RPBE on r2SCAN geometries predicts that vacancy-assisted hafnium migration in NbN (niobium nitride) (P$\bar{6}$m2) (on Nb's site, paired with a vacancy of Nb) (remark: not checked against measurements; activation energies built on it missed their lab check) has a migration energy in the (001) plane of 2.95 eV, an upper bound on the migration barrier for three-dimensional diffusion of 3.13 eV and an E$_{saddle}$,max (solute hops) − E$_{min}$ (solute–vacancy pair) of 2.52 eV. RPBE on r2SCAN geometries gives vacancy-assisted gallium migration in IrO$_2$ (iridium oxide) (P4$_2$/mnm) (on Ir's site, paired with a vacancy of Ir) (remark: not checked against measurements; activation energies built on it missed their lab check) an E$_m$ (3D) of 4.15 eV and an E$_{saddle}$,max (solute hops) − E$_{min}$ (solute–vacancy pair) of 2.70 eV. HSE06 gives C migration by the vacancy mechanism in MgO (Fm-3m) (path: the lowest for long-range travel, on O's site, paired with a vacancy of O, charge -2) (remark: not checked against measurements) an activation energy for migration of 4.72 eV. PBEsol predicts that interstitial chromium diffusion in wurtzite beryllium oxide (path: the lowest for long-range travel, charge 0) (remark: not checked against measurements) has an activation energy for migration of 1.44 eV and a migration volume (positive if pressure raises the barrier) of 2.1 Å3.